Simulation summary

PBEsol+SOC run on V2Ru3Ir3 (space group R-3m) finished: density of states within about 0.2 eV of the Fermi level = 0.786 states/eV per atom
HSE06 run on NiCu2Al4 (space group Cmmm), on the lattice of IrCu2Al4 finished: density of states within about 0.2 eV of the Fermi level = 0.166 states/eV per atom, Poisson's ratio (Hill average) = 0.204, longitudinal speed of sound in a polycrystal = 6.476 km/s, transverse speed of sound in a polycrystal = 3.948 km/s, elastic Debye temperature = 533.1 K